Within DFT (r2SCAN), Ag₂S₃Mo₃O₁₆ in C2 is found to have a density of 4.189 g/cm³, a mean distance to the nearest neighbour of 1.699 Å, a lattice constant a of 10.10 Å, a lattice constant b of 11.71 Å, a lattice constant c of 7.295 Å and a β of the conventional cell of 128.2 °.